First-principles data

Within r2SCAN+rVV10, the (010) CsDyMgSe3 surface (Cmcm, no. 63) is found to have a surface energy σ of 0.37 J/m2.
the (100) alpha-SnS surface was studied in r2SCAN meta-GGA, where its surface energy σ equals 0.13 J/m2.
the (0001) GaVO2 surface (R-3m, no. 166) was studied in r2SCAN meta-GGA, where its surface energy σ equals 0.53 J/m2.
Within r2SCAN meta-GGA, the (010) PtSnTe surface (Pca2_1, no. 29) is found to have a surface energy σ of 0.51 J/m2.
Within r2SCAN+rVV10, the (010) GdSb8(BF4)7F36 surface (Pm, no. 6) is found to have a surface energy σ of 0.05 J/m2.
the (10-11) Na4Sn3GeP4 surface (P3m1, no. 156) was studied in r2SCAN+rVV10 (remark: may be polar), where its surface energy σ equals 0.78 J/m2.
Within r2SCAN meta-GGA, the (001) Sr4Zr3Ti3O16 surface (C2, no. 5) is found to have a surface energy σ of 0.98 J/m2.
the (10-19) Ta13VB4C12 surface (P-3m1, no. 164) was studied in r2SCAN meta-GGA, where its surface energy σ equals 1.84 J/m2.
the (11-20) Ti6Ru6OsAl surface (R-3m, no. 166) was studied in r2SCAN meta-GGA, where its surface energy σ equals 2.86 J/m2.
The (116) surface of BeGeSb2 (I-42d) was studied in r2SCAN+rVV10, where its surface energy σ equals 0.87 J/m2.
the (010) Ba5NiCu4 surface (Cmcm, no. 63) (no spin) was studied in r2SCAN meta-GGA, where its surface energy σ equals 0.20 J/m2.
the (12-1) CdSc4Hf(AsO4)6 surface (C2, no. 5) was studied in r2SCAN meta-GGA, where its surface energy σ equals 1.16 J/m2.